{"formula": "La2WC2", "sg": "P42/mnm", "xc": "r2SCAN", "density of states at the Fermi level [per eV per atom]": 0.60}
{"formula": "Ti3V3Pt2", "sg": "Pmm2", "xc": "r2SCAN", "density of states at the Fermi level [per eV per atom]": 0.54}
{"formula": "Mg4Rh2In3", "sg": "C2/m", "xc": "r2SCAN", "density of states at the Fermi level [per eV per atom]": 0.43}
{"formula": "YSc2Se4", "sg": "P2/m", "xc": "r2SCAN", "density of states at the Fermi level [per eV per atom]": 0.30}
{"formula": "Mg2RhIn5", "sg": "Cmcm", "xc": "r2SCAN", "density of states at the Fermi level [per eV per atom]": 0.35}
{"formula": "Ti3Co", "sg": "I-42m", "xc": "r2SCAN", "density of states at the Fermi level [per eV per atom]": 1.04}
{"formula": "BiMnIn2Se6", "sg": "C2/c", "xc": "r2SCAN+rVV10", "density of states at the Fermi level [per eV per atom]": 0.13}
{"formula": "KFeTc2O8", "sg": "C2/m", "xc": "r2SCAN+U", "density of states at the Fermi level [per eV per atom]": 0.29}
{"formula": "Mg2Ag7In2", "sg": "Imm2", "xc": "r2SCAN", "density of states at the Fermi level [per eV per atom]": 0.27}
{"formula": "ZnMnTiS4", "sg": "Imma", "xc": "r2SCAN", "density of states at the Fermi level [per eV per atom]": 0.28}
{"formula": "Sr2Co12P7", "sg": "P-6", "xc": "r2SCAN", "density of states at the Fermi level [per eV per atom]": 0.25}
{"formula": "CaPd2Ga3", "sg": "P6/mmm", "xc": "r2SCAN", "density of states at the Fermi level [per eV per atom]": 0.47}
{"formula": "La4RhGa", "sg": "C2/c", "xc": "r2SCAN", "density of states at the Fermi level [per eV per atom]": 0.78}
{"formula": "Sr2GaSbP", "sg": "P21/m", "xc": "r2SCAN+rVV10", "density of states at the Fermi level [per eV per atom]": 0.43}
{"formula": "NiAuGa2Te4", "sg": "I-4", "xc": "r2SCAN+rVV10", "density of states at the Fermi level [per eV per atom]": 0.21}
{"formula": "VFe5Al4", "sg": "P4/mmm", "xc": "r2SCAN", "density of states at the Fermi level [per eV per atom]": 0.30}